Calculated properties

vdW-DF-C09 run on LaNiAu2 [Cmcm], (001) surface, 3.7 Å film finished: computed electronic band gap = 0.00 eV
r²SCAN run on AlRh₅ [P4/mmm] finished: computed electronic band gap = 0.00 eV
HSE run on PtPdNa₂K₂As₄ [C2/m] (remark: doubtful: the k-points may have missed a band edge, or a crossing of bands) finished: computed electronic band gap = 1.30 eV
HSE12 run on ordered Sn₀.₈Ge₀.₂Te (1 0 0) surface [I4], 14.7 Å thin film finished: computed electronic band gap = 0.98 eV